r2SCAN on r2SCAN+rVV10 geometries predicts that reacted MoF6 (split into F5MoO (with O from the slab, on In) and F (on In)) on hydroxylated (111)-oriented slab of bixbyite In2O3 with 3.4 bridged OH groups per nm² (θ = 0.56 nm⁻²) (remark: other products may be lower) has a shift of the vacuum level by the adsorbate (relative to the adsorbate-free surface) of 0.73 eV. r2SCAN on HSE06 geometries gives the Hf-Zn pair (Hf_Al–Zn_Al) in 2H-AlN (charge -1, spin 1/2, about Cs symmetry, nucleus: N with 3 Al at 1.87 to 1.89 Å and 1 Hf at 2.13 Å, 2.13 Å from the atom with the most spin) a quadrupole coupling eQVzz/h of ¹⁴N of 0.57 MHz and a net spin on the atom (in its Voronoi cell) of 0.051 electrons. r2SCAN with semicore states predicts that the 24 Ga atoms in amorphous Ga-Zn-O with Ga:Zn = 1:2 (quenched sample no. 3, free of defects) (remark: such values missed their lab check; a learned potential made the glass) has a mean size of the quadrupole coupling C_Q of ⁷¹Ga (over all) of 15.4 MHz and a mean size of the quadrupole coupling C_Q of ⁷¹Ga (over the 23 bonded to 4 O) of 15.8 MHz. r2SCAN with a full core hole predicts that an O atom (neighbours Ga at 1.85 Å (which has 5 O), Ga at 1.89 Å (4 O), Ga at 1.90 Å (5 O); 2.39 Å from the defect) at an O vacancy (charge +2; the missing O was bonded to 4 Ga; nearest metals Ga at 2.0 Å, Ga at 2.1 Å, Ga at 2.5 Å, Ga at 2.7 Å and Ga at 3.1 Å) in Ga2O3 (amorphous) (broadening of 1 eV, energy axis shifted so the ZnO peak matches experiment) (remark: such values missed their lab check; a learned potential made the glass) has an onset of the O K-edge absorption (where the cross-section reaches 0.25 Mb) of 533.21 eV, a centroid of the O K-edge absorption (over 528 to 548 eV) of 538.96 eV, a peak energy of the O K-edge absorption (1st of 3 peaks) of 534.8 eV, a peak energy of the O K-edge absorption (2nd of 3 peaks) of 538.0 eV and a peak energy of the O K-edge absorption (3rd of 3 peaks) of 546.1 eV. G0W0@ωB97X-D3(BJ)//ωB97X-D3(BJ) predicts that gaseous PtCl2(CO) (name: carbonyldichloroplatinum) (remark: not checked against measurements) has a binding energy of occupied level 13 (counted from the highest, with levels of like energy grouped) of 24.7 eV and a binding energy of occupied level 14 (counted from the highest, with levels of like energy grouped) of 36.8 eV. r²SCAN predicts that the S-F pair (S_Ge–F_i) in diamond-cubic Ge (Fd-3m, #227) (at the experimental lattice parameters, charge state -1) (remark: such values missed their lab check; one k-point can split like atoms by about 0.3 eV) has an initial-state Ge 2p binding-energy shift from the perfect crystal (one atom 2.4 Å from the defect's centre, the lower in value of 2 sorts there) of -0.97 eV, an initial-state Ge 2p binding-energy shift from the perfect crystal (one atom 2.4 Å from the defect's centre, the higher in value of 2 sorts there) of 0.19 eV, an initial-state Ge 2p binding-energy shift from the perfect crystal (mean over 2 atoms 2.8 Å from the defect's centre) of 0.16 eV, an initial-state Ge 2p binding-energy shift from the perfect crystal (one atom 3.5 Å from the defect's centre) of -0.08 eV, an initial-state Ge 2p binding-energy shift from the perfect crystal (mean over 2 atoms 3.8 Å from the defect's centre) of -0.33 eV and an initial-state Ge 2p binding-energy shift from the perfect crystal (mean over 2 atoms 3.9 Å from the defect's centre) of -0.40 eV. ωB97M-V/SMD//B3LYP-D4 predicts that Si–Ge bond oxidation in Si(OH)2F-GeH3 (SiGe model cluster) by aqueous HO2⁻ (stepwise oxidation mechanism, 3 additional explicit waters, etchant concentration 1 mol/L) (remark: this method missed its lab check; the vibrations don't confirm a saddle) has an electronic energy of the first transition state relative to the separated reactants (Si-O forms) of -56.3 kJ/mol. BEEF-vdW on rev-vdW-DF2 geometries gives an ordered monolayer of the silanetriol C11H26O3Si (O-H* + R-Si(OH)3 → O-Si(OH)2R* + H2O, R = undecyl) on 4H-SiC(0001), with one OH on each top Si atom (4.88 molecules per nm², 2 per cell) (remark: not checked against measurements; on the hexagonally stacked one of this polytype's two terraces; the silanes aren't cross-linked) a reaction energy per molecule (from the uncoated surface and the gas, negative if favourable) of 0.17 eV.